Calculated properties

With r2SCAN+rVV10, we obtain for monoclinic K2Cd2OSe2 in #12 (biaxial ε∥ = -1.5%, (010) plane) an elastic strain energy of 1.972 meV per atom and a mean in-plane normal stress in the tension-positive convention of -0.875 GPa.
With hybrid DFT (HSE06), we obtain for rhombohedral B4PAs2Sb in #160 (biaxial ε∥ = +0.5%, (11-20) plane) (remark: without LO-TO splitting) a highest phonon wavenumber at q = 0 (without LO–TO splitting) of 791 cm⁻¹.
With PET-OMat-S+D3(BJ) (machine-learned potential), we obtain for rhombohedral hafnium diselenide in #166 a volume per atom of 25.0 Å^3/atom.
With PET-MAD-S 1.6 (machine-learned potential), we obtain for tetragonal HgInAt4 in #82 (remark: doubtful: it relaxed to a cell whose proportions differ from the given one's by over 8%) an E_form of -0.43 eV per atom.
With hybrid DFT (HSE06), we obtain for rhombohedral Be2Zn5S5Te2 in #160 a conduction-band effective mass of 0.22 m₀.
With DFT (r2SCAN), we obtain for orthorhombic selenium trioxide in #52 a lowest Γ-point phonon frequency excluding acoustic modes (imaginary reported as negative) of 88.83 cm⁻¹.
Calculations on tetragonal YCuBC in #129 with hybrid DFT (HSE06) yield an E_form of -0.39 eV per atom.
Calculations on Mg3STe2 in Imm2 with r2SCAN+rVV10 yield a hole conductivity effective mass (directional harmonic mean) of 0.697 m₀.